formula	space group	system	method	remark	result
amorphous In-Zn oxide (In:Zn = 5:1)	-	O atom (bonded to 3 In; 3.81 Å from the defect) at an O vacancy holding one H (charge +1; as H on metal; the missing O was bonded to 4 In; nearest metals In at 2.2 Å, In at 2.3 Å, In at 2.5 Å, In at 2.7 Å and Zn at 2.9 Å)	r²SCAN	not checked against measurements; a learned potential made the glass; without the cell's charged background, about 0.2 eV higher per unit of positive charge; with the core hole its sign may differ	initial-state O 1s core-level shift (CLS) from the mean O binding energy in the defect-free film 0.05 eV; O 1s BE shift (initial state only, same atom, defective minus pristine) 0.06 eV
polar dissociation of an isolated InCl3(OH2) molecule to InCl2(OH2)⁺ and Cl⁻ by electron impact	-	-	ωB97M-V//ωB97X-D3(BJ)	not checked against measurements	thermodynamic threshold (T = 0 K) 7.52 eV
alpha-quartz silicon(IV) oxide	P3221	As(Si)-Ge(Si) complex, charge 0, spin 1/2, about C1 symmetry, nucleus: As with 4 O at 1.73 to 1.86 Å, part of the defect and with the most spin	r2SCAN on HSE06 geometries	this charge is never the stable one	CQ(⁷⁵As) -95.7 MHz; Voronoi atomic spin population ρ 0.356 electrons
Pt/a-HfO2/Pt junction with (111)-oriented electrodes	-	mean line of the regular O atoms 3 to 5.5 Å from the metal in the amorphous HfO2 in a stack	PBEsol on r2SCAN geometries	one small model of the interface; the stack has a lower, rebuilt form	σ of the initial-state O 1s core-level shifts over atoms 0.24 eV
cubic columbium	Im-3m	free-standing [111] nanowire (d = 1.73 nm), 37 atoms per period	RPBE on rescaled r2SCAN geometries	this method missed its lab check on elements' work functions	work function 4.04 eV
Ir	Fm-3m	Ca on Ir's site at the top of the slip by 1/6[11-2] on (111)	PBEsol on r2SCAN geometries	not checked against measurements	ΔE_seg (site adjacent to the fault plane, nearest position, negative = segregation favored) -0.387 eV
amorphous HfO2 with 6.7 OH per nm²	-	reaction benzotriazole → C6H4N3* + H* (by N-H scission), 1.19 nm² cell, gas at 10 Pa	transition-state theory on rev-vdW-DF2//r2SCAN+rVV10	this method missed its lab check on sticking probabilities; one patch of a glass that a learned potential made	Ea(from adsorbed state, 250 °C) in the Arrhenius rate law 0.06 eV; log10(k/s⁻¹) from the adsorbed state at 250 °C 12.1; log10 of the forward rate per site in s⁻¹ at 250 °C, ignoring the reverse reaction 4.3
MgO	Fm-3m	Au on Mg's site	DD-RSH-CAM	this method missed its lab check on levels	ZPL (h⁺ capture at q = -1) 4.65 eV; relaxation energy E_rel (hole capture, initial charge -1) 1.46 eV; mean phonon energy ħω for hole capture at q = -1 72 meV; lower bound on the HR factor for hole capture at charge -1 20.3; crossing-point barrier for nonradiative multiphonon hole capture by the center in charge state -1 1.74 eV; luminescence band maximum for radiative capture of a hole by the defect with charge -1 3.19 eV
wurtzite AlN with Zn on 4.17% of the cation sites and Ti on 4.17% of the cation sites	-	stress-free, one quasi-random Al44Zn2Ti2N48 cell, single domain	HSE06	not checked against measurements	piezoelectric tensor element e33 1.56 C m⁻²; piezoelectric tensor element e31 -0.57 C m⁻²; piezoelectric tensor element e15 -0.29 C m⁻²; effective e31 of a clamped film -1.07 C m⁻²
0.5 ML O(3-fold hollow)/Mo(110)-(2×1)	-	W atom (in F5W; bonded to 5 F, and to 2 O of the surface) of the adsorbed product of the step WF6 → WF5* + F*, θ = 0.89 nm⁻²	r2SCAN ΔSCF on r2SCAN+rVV10 geometries	its lab check passed, but had no case like this; its calibration, in a metal, may not carry over; the product may have lower forms; less sure for a transition metal in a compound	binding energy Eb of the tungsten 4f7/2 level with respect to the Fermi energy after calibration to one experimental line 34.30 eV
gas-phase dissociation RhCp(cod) → RhCp + cod	-	cod: 1,5-cyclooctadiene	r2SCAN-D4//ωB97X-D3(BJ)	not checked against measurements	0 K bond dissociation energy 3.92 eV
gas-phase reaction Hf(NMe2)3(OiPr) → Hf(NMe2)2(OiPr) + NMe2	-	-	a collision-limit estimate on ωB97M-V//PBE0-D3(BJ)	not checked against measurements	common logarithm of an upper bound on the high-pressure-limit rate constant in s⁻¹ at 200 °C -23.0; common logarithm of an upper bound on the high-pressure-limit rate constant in s⁻¹ at 300 °C -15.5; common logarithm of an upper bound on the high-pressure-limit rate constant in s⁻¹ at 400 °C -10.2
polar o-ZrO2 with 6.25% of the cations replaced by In and 1.56% of the O sites left vacant as compensation	-	(001) film, equibiaxial strain 0%, one SQS realization, cell contents Zr30In2O63	r2SCAN+rVV10	-	effective coordination number of indium 6.2; d_mean(In), bond length 2.185 Å; effective coordination number of zirconium 6.7; d_mean(Zr), bond length 2.144 Å; effective coordination number of oxygen 3.4; d_mean(O), bond length 2.145 Å
N-Ga2Al dangling bond near the polar Al0.25Ga0.75N/Si3N4 interfaces	-	1.0 Å into the Al0.25Ga0.75N from interface 2, the N face, (000-1), of Al0.25Ga0.75N against Si3N4, total charge 0, reaction: N-H + H′2 → N-H′ + HH′	r²SCAN	one path at one site in one model; an end point may not be fully relaxed; the path dips below its end; more than one step, with one saddle converged; only H's modes are counted; not checked against measurements	ΔE_ZPE‡ (forward, H) -0.010 eV; ZPE correction to the forward barrier (D) -0.007 eV; ΔZPE‡_rev (H) -0.012 eV; ZPE correction to the reverse activation energy (D) -0.009 eV; ΔE_ZPE (reaction, H) 0.002 eV; ΔZPE of reaction for D 0.002 eV
B1-phase GaN with Ca occupying 8.33% and Ge occupying 8.33% of cation sites	-	no applied stress, one SQS realization with cell contents Ga40Ca4Ge4N48	LDA	the same calculation in r2SCAN+rVV10 missed its lab check	energy relative to the wurtzite-type (B4) structure 670.9 meV per formula unit
a-Si3N4 surface bearing 4.3 NH2 groups and 4.3 NH groups per nm²	-	reaction [C11H19O2]* + Ru(EtCp)2 → EtCp* + [C11H19O2]Ru(EtCp) (Ru(EtCp)2 = bis(ethylcyclopentadienyl)ruthenium) at a full inhibitor layer of 2,2,6,6-tetramethyl-3,5-heptanedione (enol) (bound by Hthd + NH2* → C11H19O2* + NH3; 1.7 per nm²), less one molecule per cell,, 1.16 nm² periodic slab, gas held at 10 Pa	transition-state theory on r2SCAN+rVV10	not checked against measurements; crowded by its periodic images; from a constrained structure, not a true saddle; its edge-sharing tetrahedra may be unusually reactive; one patch of a glass that a learned potential made; the reference layer relaxed to a lower form; the slab has a lower form; with estimated vibrations	log10 of the pre-exponential factor for the reaction from the adsorbed state in s⁻¹ at 250 °C 12.9; log10(k/s⁻¹) from the adsorbed state at 250 °C -58.9
SiCl4 on m-ZrO2(-111) bearing 2.3 singly coordinated OH, 2.3 bridging OH and 2.3 molecular H2O per nm²	-	0.75 intact molecules per nm²	ωB97M-V//r2SCAN+rVV10	not checked against measurements; at best metastable, as a reacted form is lower in r2SCAN+rVV10; a bond of the surface opens	ΔE_ads (negative means binding) -1.68 eV
rhombohedral nickel subselenide	R32	r2SCAN-optimized geometry	r2SCAN + Boltzmann transport with a constant mean free path	not checked against measurements	transverse orbital magnetoresistance ratio averaged over three axes for field times mean free path of 100 T nm 0.47 %; transverse orbital magnetoresistance ratio averaged over three axes for field times mean free path of 1000 T nm 19 %; ordinary (orbital) longitudinal magnetoresistance averaged over three axes at a field–mean-free-path product of 100 T nm 0.14 %; ordinary (orbital) longitudinal magnetoresistance averaged over three axes at a field–mean-free-path product of 1000 T nm 5.1 %
Cl substituting for Sc at the coincidence interface of Al3Sc(111) with N-terminated WC-type TaN(0001)	-	one solute atom per 0.87 nm², matched at 1:4 surface cells, rotated by 0°, TaN strained by -1.6% and -1.6%	r²SCAN	not checked against measurements; an idealized interface, with no sites tried inside the TaN; the conductor would break within itself first; the fracture surfaces are metastable	E_seg^FS, substitutional solute from bulk Al3Sc to the Al3Sc fracture surface (negative = bound) -3.27 eV
amorphous multicomponent oxide with In, Ga and Zn cations in a mole ratio of 2:2:1	-	Ga atom (bonded to 4 O at 1.82 to 1.89 Å) (the higher in coupling of 2 such), pristine structure from quench run 1	HSE06 on r2SCAN geometries	such values missed their lab check; a learned potential made the glass	⁷¹Ga QCC (C_Q) 9.5 MHz
an isolated pair of neutral Cr and Mo atoms	-	lowest electronic state found	scalar-relativistic r2SCAN	-	relative energy E_rel of the second-lowest vs. the lowest electronic configuration found at 0.3 Å 0.88 eV; relative energy E_rel of the second-lowest vs. the lowest electronic configuration found at 0.35 Å 0.07 eV; relative energy E_rel of the second-lowest vs. the lowest electronic configuration found at 0.4 Å 0.06 eV; relative energy E_rel of the second-lowest vs. the lowest electronic configuration found at 0.45 Å 0.71 eV; relative energy E_rel of the second-lowest vs. the lowest electronic configuration found at 0.5 Å 0.77 eV; relative energy E_rel of the second-lowest vs. the lowest electronic configuration found at 0.6 Å 0.05 eV
interstitial N2 in a-InGaZnO with In:Ga:Zn = 4:1:1	-	charge 0, as an N2 molecule, with N bonded to Zn at 2.42 Å, and N bonded to no metal	r²SCAN	a learned potential made the glass	interatomic distance in the N–N bond 1.096 Å; highest harmonic vibrational frequency of the defect atoms (host fixed) 2363 cm-1; Bader charge averaged over those N atoms -0.05 e
D513 Ni2Al3(11-20) with one adsorbed O atom per cell	-	surface unit cell of area 135 Å²	LAK + Boltzmann transport	the same calculation in r2SCAN missed its lab check on pure metals	diffusivity of surface scattering, 1 - p (0 if perfectly specular) 0.382; surface-scattering contribution to the resistivity–thickness product per surface, thick-film limit, averaged over current directions 12.06 μΩ cm nm; resistivity size-effect coefficient per surface, Δρ × t, thick-film limit, transport along [0001] 14.96 μΩ cm nm; resistivity size-effect coefficient per surface, Δρ × t, thick-film limit, transport along [1-100] 9.16 μΩ cm nm; non-specular (diffuse) scattering cross section per defect 42.2 Å²; rise in ρd above the clean-surface value, normalised to one defect per nm² 13.34 μΩ cm nm
gaseous EtSH	-	name: ethanethiol	CCSD(T)//ωB97X-D3(BJ)	not checked against measurements; the ion is at best metastable	adiabatic electron affinity EA_ad (anion fragments into a weakly bound complex) -0.67 eV; VDE (anion optimizes to a loose complex of fragments) 2.43 eV